Computed values

Within r2SCAN meta-GGA, intergranular diffusion of Si along the Σ5 (310)[001] symmetrical tilt boundary in fcc Ir (remark: this method missed its lab check) is found to have an energy of substitutional Si above the most favourable Si configuration there of 0.03 eV, a relative energy of the substitutional Si–vacancy pair on Ir sites, referenced to the most stable Si state there of 1.16 eV and an excess energy of interstitial or interstitialcy Si over the most favorable Si state there of 0.00 eV.
Within rev-vdW-DF2, the reaction CH3C(CH2)CH3* → CH3C(CH)CH3* + H* on Mo/Si-terminated tetragonal MoSi2(110) is found to have a C–H distance in the transition state, breaking bond of 1.75 angstrom, a ν‡ (magnitude of the imaginary frequency, fixed slab) of 812 1/cm, a net Bader charge of the adsorbate at the transition state of -1.54 e and a ZPE correction to the forward barrier of -0.14 eV.